Simulation summary

monoclinic HfO2 (P21/c), Fe on Hf's site, charge +1, spin 5/2, about C1 symmetry, nucleus: O with 1 Fe at 1.98 Å and 3 Hf at 2.18 to 2.46 Å, 1.98 Å from the atom with the most spin / PBEsol on HSE06 geometries (remark: not a gapped ground state in this method) / isotropic hyperfine parameter a for ¹⁷O -3.38 MHz / b(¹⁷O) in A∥ = a + 2b 1.34 MHz / ¹⁷O NQCC -3.33 MHz / net spin within the atom's Voronoi cell 0.073 electrons
Y-doped layered hexagonal Zn₀.₆₇Mg₀.₃₃O with charge-compensating cation vacancies (Y on 8.33%, vacancies on 4.17% of cation sites), layers held flat, relaxed lattice parameters and positions (zero stress), one Zn₂₆Mg₁₆Y₄O₄₈ SQS, no configurational averaging / r²SCAN+rVV10 (remark: not checked against measurements) / a-axis lattice parameter 3.486 Å / lattice parameter c 4.339 Å
gas-phase reaction SiH3Me + HF → SiH2MeF + H2 / CCSD(T)//PBE0-D3(BJ) (remark: not checked against measurements; the barrier from the reactants' complex may be much higher) / ΔH‡ (298 K), one step, relative to separated reactants 132.9 kJ mol⁻¹
cubic HfRh₃ (#221), single-crystalline, specularity parameter p = 0, average over crystal orientations / RPBE + a Boltzmann size-effect model (remark: not checked against measurements; its bulk resistivity comes from a calculation that missed its lab check) / thin-film resistivity at 295 K and 5 nm thickness 21.3 μΩ·cm / thin-film resistivity at 295 K and 10 nm thickness 17.3 μΩ·cm / thin-film resistivity at 295 K and 20 nm thickness 15.3 μΩ·cm / thin-film resistivity at 295 K and 50 nm thickness 14.1 μΩ·cm
Al8Mo3 (C2/m), Al vacancy, site of multiplicity 4 and symmetry m, lowest such form found, cell with β = 101° / PBEsol + dilute-defect thermodynamics with r²SCAN vibrations (remark: the same calculation in r2SCAN missed its lab check on diffusion in compounds) / log10 of the equilibrium defect site fraction (per lattice site) at 400 °C, on-stoichiometry -15.4 / log10 of the equilibrium defect concentration per lattice site at 400 °C with 0.2 at.% excess Al -18.0 / log10 of the equilibrium defect concentration per lattice site at 400 °C with 0.2 at.% excess Mo -12.8
GaN (gallium nitride), point defect Hᵢ, charge +1, C3v symmetry, local vibrational mode: the highest of 2, mainly a stretch of N-H / RPBE at r²SCAN's lattice / vibrational frequency in the harmonic approximation 3537 cm^-1
SiF₂/α-Al₂O₃(0001) adsorption system, bare surface, coverage 0.73 per nm², reacted: split into Si (on O) and 2 × F (on Al), 2 Si-F bonds opened / RPBE-D3//r²SCAN+rVV10 (remark: not checked against measurements; other products may be lower) / energy of reactive adsorption from the gas phase, negative for exothermic adsorption -3.35 eV
amorphous HfAl2O5, reaction Al-O + H2O → Al-OH + H-O of one molecule with one Al-O bond, lowest found in a search over such bonds / PBE0-D3(BJ) on r²SCAN+rVV10 geometries (remark: the same calculation in r2SCAN+rVV10 missed its lab check on reaction energies; a learned potential made the glass; the search is unsure in glasses with a metal; the attacked bond doesn't fully break) / reaction energy relative to the gas-phase molecule and the pristine glass (negative = exothermic) -0.87 eV
Ru in place of one Si atom 1.9 Å below the Si-terminated PtSi(011) surface, axes b < a < c, Ru relaxes off the site / BEEF-vdW on rescaled rev-vdW-DF2 geometries (remark: the same calculation in rev-vdW-DF2 missed its lab check on pure metals; a whole plane shifted sideways, so it may depend on the slab's size; metastable, as a structure with a displaced host atom lies lower) / Ru-for-Si substitution energy vs. solid ruthenium and silicon 1.83 eV / E_seg (vs. equivalent site 5.1 Å deep, negative when this site is preferred) -0.49 eV
reaction AlH(acac)* → Al(acac)* + H* on Ru(0001), acac: acetylacetonate / rev-vdW-DF2 / Al-H bond length in the transition state (breaking bond) 2.47 Å / transition-state imaginary-mode wavenumber with immobile slab atoms, sign dropped 366 cm^-1 / q_Bader(ads) at the TS 0.83 e / ZPE(TS) − ZPE(reactant state) -0.07 eV
Na₂Si₂O₅ with an amorphous structure, reaction Si-O + H2O → Si-OH + H-O of one molecule with one Si-O bond, single representative site, bond length 1.56 Å, nearest neighbors 4 O for the attacked Si and 1 Si and 3 Na for the leaving O, whose other bonds lie at 112°, 113° and 144° to the breaking bond / PBE0-D3(BJ) on r²SCAN+rVV10 geometries (remark: a learned potential made the glass; the attacked bond doesn't fully break) / computed E_LUMO − E_HOMO at Γ for the TS cell 6.05 eV / computed cell bandgap at the Γ point after the reaction 6.09 eV
(101)-oriented alpha-cristobalite SiO₂ with 4.9 Q3 Si-OH surface sites per nm², band of the Si-O stretch of OH bonded to Si (mixed with the bend of OH bonded to Si; one mode per cell) at the reacting site after the step O-HfCl3* + H2O → O-HfCl2(OH)* + HCl (earlier: HfCl4 binds at O-H and loses Cl as HCl), lateral cell size 1.6 nm² / PBEsol (remark: not checked against measurements; the product may have lower forms; rough, from few k-points) / IR intensity per cell summed over both in-plane directions 40 km/mol